Nb5In (space group P4/mmm), +1.2% biaxial strain in the (001) plane | PBEsol | mean density of states in a window of roughly ±0.2 eV centred on E_F 0.757 states/eV per atom | strain energy per atom 4.118 meV/atom | average in-plane stress (σ_xx + σ_yy)/2 (tensile > 0) 3.126 GPa
BaMg6Al2 (space group P4/mmm) | LDA (remark: doubtful) | mean density of states in a window of roughly ±0.2 eV centred on E_F 0.494 states/eV per atom
NbMoCN (space group P-6m2) | optB88-vdW | mean density of states in a window of roughly ±0.2 eV centred on E_F 0.332 states/eV per atom
LaTi2CoPd (space group I4mm) | LDA | mean density of states in a window of roughly ±0.2 eV centred on E_F 0.766 states/eV per atom
Mg2ScNi3 (space group P4/mmm) | r2SCAN | mean density of states in a window of roughly ±0.2 eV centred on E_F 0.571 states/eV per atom
ordered PbSi0.25Ge0.75 (space group P3m1), -2.25% biaxial strain in the (10-10) plane | PBEsol | mean density of states in a window of roughly ±0.2 eV centred on E_F 0.182 states/eV per atom | strain energy per atom 8.430 meV/atom | average in-plane stress (σ_xx + σ_yy)/2 (tensile > 0) -1.948 GPa
HfIr2Ga (space group I4/mmm), -2.4% biaxial strain in the (001) plane, other dimensions held | LDA | mean density of states in a window of roughly ±0.2 eV centred on E_F 0.246 states/eV per atom | mean carrier speed at the Fermi energy 8.632 10⁵ m/s | strain energy per atom 32.84 meV/atom | average in-plane stress (σ_xx + σ_yy)/2 (tensile > 0) -14.94 GPa
WPt3 (space group Pm-3m), on the lattice of WNi3 | OFR2 | mean density of states in a window of roughly ±0.2 eV centred on E_F 1.069 states/eV per atom | mean carrier speed at the Fermi energy 4.185 10⁵ m/s